Calculated properties

formula  symmetry  case  method  remark  result
CsHS (cesium hydrosulfide)  I4/m, no. 87  (1 0 1) surface plane, film thickness 18.0 Å  AM05  doubtful: it includes the strain energy of another functional's geometry  E_surf 0.17 J/m^2
Al4Ag2La3  -  thin film exposing the (001) face, film thickness ~8 Å, plane indexed on the ordered lattice  HSE12s  -  theoretical band-gap energy 0.00 eV
VSiSb  P4/nmm, no. 129  -  DFT (r2SCAN)  -  formation enthalpy -0.29 eV per atom
Mo5Ag  C2/m  -  PET-MAD-S 1.6 (machine-learned potential)  -  formation enthalpy 0.30 eV per atom
L12 PtFe3  -  -  PBEsol+DMFT  -  largest lasting magnetic moment of any d shell in the paramagnetic regime 2.276 Bohr magnetons; max. instantaneous d moment 2.645 Bohr magnetons
Y2SrF8  C2, no. 5  -  DFT (r2SCAN)  doubtful  electron effective mass 1.10 m₀
WPt2Ge3  Pmc21  (110) surface, 10.1 Å film  hybrid DFT (HSE06)  -  D(E) averaged from about 0.2 eV below to about 0.2 eV above EF 0.287 states/eV per atom
ZnTi4N2  Cmcm, no. 63  neutral O in an interstitial position, 42 atoms per supercell, pure elements as reference  DFT (LDA)  doubtful: it includes the strain energy of another functional's geometry  formation energy E_f -4.00 eV
GaAlS2Se  Cm  (010) surface, 7.5 Å film  hybrid DFT (HSE06)  -  theoretical band-gap energy 3.08 eV
Ga2InAuLa  Imm2, no. 44  (1 0 0) surface plane, film thickness 6.5 Å  N12  -  theoretical band-gap energy 0.00 eV
Cu2MgBa  P63/mmc, no. 194  (10-10) surface plane, film thickness 7.8 Å  DFT-PBEsol  -  workfunction 3.07 eV
In2CuAgSe4  I-42m, no. 121  (1 0 0) surface plane, film thickness 11.8 Å  HSEsol  -  conduction band minimum below the vacuum level 5.29 eV